Task: estimate the LDA+U result for rubidium trifluorozincate in Pm-3m, cubic (with the lattice vectors of RbCdF3) (remark: without LO-TO splitting).
Answer: top optical phonon 234 cm⁻¹

Task: estimate the PET-MAD-S 1.6 (machine-learned potential) result for ordered W0.5Mo0.5N in Pmm2, orthorhombic (remark: without LO-TO splitting).
Answer: top optical phonon 577 cm⁻¹

Q: What does PBE give for CoSi2W in P4/mmm, tetragonal (remark: without LO-TO splitting)?
A: The top optical phonon is 405 cm⁻¹.

Q: What does PBEsol give for ordered NiS0.5Se0.5 in P-6m2, hexagonal (remark: without LO-TO splitting)?
A: The top optical phonon is 244 cm⁻¹.

Task: estimate the RPBE result for ordered Hg0.5Zn0.5S0.5Se0.5 in R3m, rhombohedral (remark: without LO-TO splitting).
Answer: top optical phonon 288 cm⁻¹

Q: What does PBEsol give for ordered In0.5Sc0.5N in P3m1, trigonal (under an applied pressure of 9 GPa) (remark: without LO-TO splitting)?
A: The top optical phonon is 584 cm⁻¹.

Task: estimate the PBE result for MgY2Te4 in P-6m2 (+1% biaxial strain in the (0001) plane) (remark: without LO-TO splitting).
Answer: top optical phonon 243 cm⁻¹

Q: What does MACE-MPA-0 (machine-learned potential) give for CN2Nb2Ta in P3m1, trigonal (remark: without LO-TO splitting)?
A: The top optical phonon is 530 cm⁻¹.

Q: What does PBEsol give for Na6OS5 in P31m, trigonal (-1% biaxial strain parallel to (0001)) (remark: without LO-TO splitting)?
A: The top optical phonon is 679 cm⁻¹.

Task: estimate the PBEsol result for delafossite AgO2Sc in R-3m, rhombohedral (remark: without LO-TO splitting).
Answer: top optical phonon 635 cm⁻¹

Task: estimate the LDA result for Na3As-type trisodium phosphide (remark: without LO-TO splitting).
Answer: top optical phonon 247 cm⁻¹

Task: estimate the PBEsol result for ordered Sn0.5Si0.5O2 in Cmmm, orthorhombic (remark: without LO-TO splitting).
Answer: top optical phonon 826 cm⁻¹

Task: estimate the MACE-MPA-0 (machine-learned potential) result for AgLi7O4 in P-43m, cubic (remark: without LO-TO splitting).
Answer: top optical phonon 580 cm⁻¹

Q: What does PBE+D3(BJ) give for aluminium trifluoride in Pm-3m, cubic (+1.5% biaxial strain parallel to (111)) (remark: without LO-TO splitting)?
A: The top optical phonon is 624 cm⁻¹.

Q: What does MACE-MPA-0 (machine-learned potential) give for Au4LaO8Rb in I-4, tetragonal (remark: without LO-TO splitting)?
A: The top optical phonon is 594 cm⁻¹.

Q: What does PET-OMat-S (machine-learned potential) give for In2Cu in Fm-3m (-0.8% uniaxial strain along [001]) (remark: without LO-TO splitting)?
A: The top optical phonon is 141 cm⁻¹.